Computed values

At the PBE level, In5AlP6 (P3m1) shows a cell length a of 4.158 Å, a cell length c of 20.38 Å, a density of 4.282 g/cm³ and a mean distance to the closest neighbouring atom of 2.524 Å.

According to PBEsol, Li2HfMoO6 (R3) (-1% uniaxial strain along [0001]) has a cell length a of 5.163 Å, a cell length c of 13.63 Å, a density of 6.087 g/cm³, a mean distance to the closest neighbouring atom of 1.940 Å, a shortest center-to-vertex distance in the O coordination polyhedron of 1.843 Å and a longest center-to-vertex distance in the O coordination polyhedron of 2.172 Å.